First-principles data

According to GGA-PBEsol, Fe2Ir5Si (Pbam) (remark: not the ground state) has a calculated band gap of 0.00 eV.